DFT results

1. AlCl3 adsorbed on the clean m-ZrO2(001) surface, coverage 0.93 per nm², intact: r²SCAN+rVV10 (remark: the surface is metastable, as it has a lower form; at best metastable, as a reacted form is lower in r2SCAN+rVV10) shortest bond from adsorbate Cl to surface Zr 2.59 Å, shortest bond from adsorbate Al to surface O 1.82 Å, largest change in Al-Cl bond length on adsorption 0.318 Å